DFT results

Crystal & Symmetry & System & Method & Remark & Isotropic ¹⁷O hyperfine coupling a [MHz] & Axial ¹⁷O hyperfine coupling b (A∥ = a + 2b) [MHz] & Net spin on the atom (in its Voronoi cell) [electrons] \\
\hline
alpha-quartz SiO2 & P3221 & As on Si's site next to interstitial F, charge -1, spin 1/2, about C1 symmetry, nucleus: O with 1 Si at 1.59 Å and 1 As at 1.85 Å, 1.85 Å from the atom with the most spin & PBEsol on HSE06 geometries & this charge is never the stable one & -68.6 & -25.8 & 0.156 \\